formula  symmetry  method  remark  result
GaZn$_{2}$Pt  #123  HSE06 hybrid DFT  -  electronic density of states near the Fermi level (within about 0.2 eV) 0.185 states/eV per atom
L12 PdNi$_{3}$  -  HSE06 hybrid DFT  -  frequency of the lowest Γ-point optical mode (negative values denote imaginary frequencies) 152.3 cm-1
Mn$_{2}$CaP$_{2}$  #11  MS0  -  net spin moment 0.86 Bohr magnetons per atom
GaAl$_{3}$AsBi$_{3}$  #156  MACE-MPA-0 (machine-learned potential)  without LO-TO splitting  ω$_{max}$(Γ) 304 cm-1